Calculated properties

* wurtzite gallium nitride, Ta-for-Ga substitution (Ta$_{Ga}$), charge +2, no free-carrier scattering, 1e20 defects/cm³, averaged over directions: HSE06 (partly with r2SCAN force constants) + T-matrix and Boltzmann transport (remark: the same calculation in r2SCAN missed its lab check on dopants that give free carriers; the defect's scattering is probably a little low; from a small supercell, whose images affect the defect strongly) lattice thermal conductivity suppression (1 − κ$_L$/κ$_L$,0) at room temperature 57 %, extra thermal resistivity at room temperature 5.6 m K/kW
* 3C-SiC (F-43m), Ag on C's site, charge +3, no free-carrier scattering, 1e20 defects/cm³: HSE06 (partly with r2SCAN force constants) + T-matrix and Boltzmann transport (remark: the same calculation in r2SCAN missed its lab check on dopants that give free carriers; the defect's scattering is probably a little low; from a small supercell, whose images affect the defect strongly) lattice thermal conductivity suppression (1 − κ$_L$/κ$_L$,0) at room temperature 68 %, extra thermal resistivity at room temperature 3.9 m K/kW
* alpha-Al2O3 (R-3c), C on O's site, charge -1, 1 unpaired electron, no free-carrier scattering, 1e20 defects/cm³, averaged over directions: r2SCAN + T-matrix and Boltzmann transport (remark: this method missed its lab check on dopants that give free carriers; the defect's scattering is probably a little low; leaves out scattering by the defect's spin or reorientation) lattice thermal conductivity suppression (1 − κ$_L$/κ$_L$,0) at room temperature 7.0 %, extra thermal resistivity at room temperature 1.9 m K/kW
* zincblende Ge$_{0.5}$Si$_{0.5}$ (F-43m), Pb-for-Si substitution (Pb$_{Si}$), ordered model, neutral, 1e20 defects/cm³: PBEsol (partly with r2SCAN force constants) + T-matrix and Boltzmann transport (remark: the same calculation in r2SCAN missed its lab check; the real, disordered material conducts heat much less well) lattice thermal conductivity suppression (1 − κ$_L$/κ$_L$,0) at room temperature 65 %, extra thermal resistivity at room temperature 17 m K/kW
* zincblende aluminum arsenide (F-43m), interstitial Si (Si$_{i}$), charge +2, no free-carrier scattering, 1e20 defects/cm³: PBEsol (partly with r2SCAN force constants) + T-matrix and Boltzmann transport (remark: the same calculation in r2SCAN missed its lab check on dopants that give free carriers; the defect's scattering is probably a little low) lattice thermal conductivity suppression (1 − κ$_L$/κ$_L$,0) at room temperature 61 %, extra thermal resistivity at room temperature 22 m K/kW
* zincblende gallium arsenide, P-for-Ga substitution (P$_{Ga}$), neutral, 1e20 defects/cm³: PBEsol (partly with r2SCAN force constants) + T-matrix and Boltzmann transport (remark: the same calculation in r2SCAN missed its lab check; from a small supercell, whose images affect the defect strongly; the force constants are rough) lattice thermal conductivity suppression (1 − κ$_L$/κ$_L$,0) at room temperature 58 %, extra thermal resistivity at room temperature 38 m K/kW
* wurtzite aluminum nitride, interstitial H (H$_{i}$), charge +1, no free-carrier scattering, 1e20 defects/cm³, averaged over directions: PBEsol (partly with r2SCAN force constants) + T-matrix and Boltzmann transport (remark: the same calculation in r2SCAN missed its lab check on dopants that give free carriers; the defect's scattering is probably a little low; rough, as an atom is too loosely held to be harmonic) lattice thermal conductivity suppression (1 − κ$_L$/κ$_L$,0) at room temperature 64 %, extra thermal resistivity at room temperature 5.7 m K/kW
* cubic diamond (carbon), Al at a substitutional site (Al$_{C}$), charge +1, 2 unpaired electrons, no free-carrier scattering, 1e20 defects/cm³: PBEsol (partly with r2SCAN force constants) + T-matrix and Boltzmann transport (remark: the same calculation in r2SCAN missed its lab check on dopants that give free carriers; leaves out scattering by the defect's spin or reorientation; rough, as its spin state depends on the k-points) lattice thermal conductivity suppression (1 − κ$_L$/κ$_L$,0) at room temperature 73 %, extra thermal resistivity at room temperature 1.1 m K/kW
* indium gallium zinc oxide (R3m), Sb-for-Ga substitution (Sb$_{Ga}$), ordered model, neutral, 1e20 defects/cm³, averaged over directions: HSE06 (partly with r2SCAN force constants) + T-matrix and Boltzmann transport (remark: the same calculation in r2SCAN missed its lab check; the real, disordered material conducts heat much less well; probably a little high, from the phonon mesh) lattice thermal conductivity suppression (1 − κ$_L$/κ$_L$,0) at room temperature 35 %, extra thermal resistivity at room temperature 21 m K/kW
* β-silicon nitride, Al-for-Si substitution (Al$_{Si}$), charge -1, no free-carrier scattering, 1e20 defects/cm³, averaged over directions: r2SCAN + T-matrix and Boltzmann transport (remark: this method missed its lab check on dopants that give free carriers; the defect's scattering is probably a little low; this method makes the pure crystal's conductivity far too high; a defect's relative effect may be much too large) lattice thermal conductivity suppression (1 − κ$_L$/κ$_L$,0) at room temperature 20 %
* silicon-I, Y at a substitutional site (Y$_{Si}$), charge +1, Y relaxed off the site, no free-carrier scattering, 1e20 defects/cm³: HSE06 (partly with r2SCAN force constants) + T-matrix and Boltzmann transport (remark: the same calculation in r2SCAN missed its lab check on dopants that give free carriers; rough, as its electronic state depends on the k-points) lattice thermal conductivity suppression (1 − κ$_L$/κ$_L$,0) at room temperature 68 %, extra thermal resistivity at room temperature 12 m K/kW
* zinc-blende BP (F-43m), Y on B's site, neutral, Y relaxed off the site, 1e20 defects/cm³: r2SCAN + T-matrix and Boltzmann transport (remark: this method missed its lab check; may not be converged in the phonon mesh) lattice thermal conductivity suppression (1 − κ$_L$/κ$_L$,0) at room temperature 76 %, extra thermal resistivity at room temperature 6.9 m K/kW
* cubic aluminum antimonide, Sn-for-Al substitution (Sn$_{Al}$), charge +1, no free-carrier scattering, 1e20 defects/cm³: PBEsol (partly with r2SCAN force constants) + T-matrix and Boltzmann transport (remark: the same calculation in r2SCAN missed its lab check on dopants that give free carriers; the defect's scattering is probably a little low) lattice thermal conductivity suppression (1 − κ$_L$/κ$_L$,0) at room temperature 41 %, extra thermal resistivity at room temperature 17 m K/kW
* cubic zinc selenide, Mg-for-Zn substitution (Mg$_{Zn}$), neutral, 1e20 defects/cm³: r2SCAN + T-matrix and Boltzmann transport (remark: this method missed its lab check) lattice thermal conductivity suppression (1 − κ$_L$/κ$_L$,0) at room temperature 8.6 %, extra thermal resistivity at room temperature 5.2 m K/kW
* diamond-cubic germanium (Fd-3m), Pd at a substitutional site (Pd$_{Ge}$), neutral, 1e20 defects/cm³: r2SCAN + T-matrix and Boltzmann transport (remark: this method missed its lab check; the change in the bonds probably reaches beyond the atoms calculated; rough, as its electronic state depends on the k-points; rough, as an atom is too loosely held to be harmonic; rough, as its distortion may be an artifact of one k-point) lattice thermal conductivity suppression (1 − κ$_L$/κ$_L$,0) at room temperature 70 %, extra thermal resistivity at room temperature 39 m K/kW
* wurtzite indium nitride (P6$_3$mc), Mg-for-In substitution (Mg$_{In}$), charge -1, no free-carrier scattering, 1e20 defects/cm³, averaged over directions: PBEsol (partly with r2SCAN force constants) + T-matrix and Boltzmann transport (remark: the same calculation in r2SCAN missed its lab check on dopants that give free carriers; the defect's scattering is probably a little low; the host's gap nearly or wholly closes in this functional) lattice thermal conductivity suppression (1 − κ$_L$/κ$_L$,0) at room temperature 42 %, extra thermal resistivity at room temperature 6.5 m K/kW
* β-Ga2O3 (C2/m), Se on O's site, threefold (two octahedral Ga neighbors) O site, neutral, 1e20 defects/cm³, averaged over directions: HSE06 (partly with r2SCAN force constants) + T-matrix and Boltzmann transport (remark: the same calculation in r2SCAN missed its lab check; probably a little high, from the phonon mesh) lattice thermal conductivity suppression (1 − κ$_L$/κ$_L$,0) at room temperature 12 %, extra thermal resistivity at room temperature 8.6 m K/kW
* wurtzite zinc oxide (P6$_3$mc), Sn-for-Zn substitution (Sn$_{Zn}$), charge +2, no free-carrier scattering, 1e20 defects/cm³, averaged over directions: HSE06 (partly with r2SCAN force constants) + T-matrix and Boltzmann transport (remark: the same calculation in r2SCAN missed its lab check on dopants that give free carriers; the defect's scattering is probably a little low; the change in the bonds probably reaches beyond the atoms calculated) lattice thermal conductivity suppression (1 − κ$_L$/κ$_L$,0) at room temperature 30 %, extra thermal resistivity at room temperature 8.0 m K/kW
* zinc-blende InAs (F-43m), Ga on In's site, neutral, 1e20 defects/cm³: HSE06 (partly with r2SCAN force constants) + T-matrix and Boltzmann transport (remark: the same calculation in r2SCAN missed its lab check) lattice thermal conductivity suppression (1 − κ$_L$/κ$_L$,0) at room temperature 16 %, extra thermal resistivity at room temperature 7.2 m K/kW
* magnesium oxide (Fm-3m), Zr-for-Mg substitution (Zr$_{Mg}$), charge +2, no free-carrier scattering, 1e20 defects/cm³: r2SCAN + T-matrix and Boltzmann transport (remark: this method missed its lab check on dopants that give free carriers; the defect's scattering is probably a little low) lattice thermal conductivity suppression (1 − κ$_L$/κ$_L$,0) at room temperature 27 %, extra thermal resistivity at room temperature 6.8 m K/kW
* baddeleyite (zirconium dioxide), As-for-Zr substitution (As$_{Zr}$), charge -1, no free-carrier scattering, 1e20 defects/cm³, averaged over directions: PBEsol (partly with r2SCAN force constants) + T-matrix and Boltzmann transport (remark: the same calculation in r2SCAN missed its lab check on dopants that give free carriers; the defect's scattering is probably a little low; the host's anharmonic force constants fit less well than usual) lattice thermal conductivity suppression (1 − κ$_L$/κ$_L$,0) at room temperature 8.4 %, extra thermal resistivity at room temperature 8.6 m K/kW
* zincblende boron arsenide, P-for-B substitution (P$_{B}$), charge +2, no free-carrier scattering, 1e20 defects/cm³: r2SCAN + T-matrix and Boltzmann transport (remark: this method missed its lab check on dopants that give free carriers) lattice thermal conductivity suppression (1 − κ$_L$/κ$_L$,0) at room temperature 80 %, extra thermal resistivity at room temperature 2.8 m K/kW
* zincblende gallium phosphide (F-43m), Ta-for-Ga substitution (Ta$_{Ga}$), neutral, 2 unpaired electrons, 1e20 defects/cm³: HSE06 (partly with r2SCAN force constants) + T-matrix and Boltzmann transport (remark: the same calculation in r2SCAN missed its lab check; leaves out scattering by the defect's spin or reorientation; from a small supercell, whose images affect the defect strongly) lattice thermal conductivity suppression (1 − κ$_L$/κ$_L$,0) at room temperature 67 %, extra thermal resistivity at room temperature 18 m K/kW
* c-indium(III) oxide, Ta-for-In substitution (Ta$_{In}$), C2-symmetric In site, charge +2, no free-carrier scattering, 1e20 defects/cm³: HSE06 (partly with r2SCAN force constants) + T-matrix and Boltzmann transport (remark: the same calculation in r2SCAN missed its lab check on dopants that give free carriers; the defect's scattering is probably a little low) lattice thermal conductivity suppression (1 − κ$_L$/κ$_L$,0) at room temperature 9.8 %, extra thermal resistivity at room temperature 8.5 m K/kW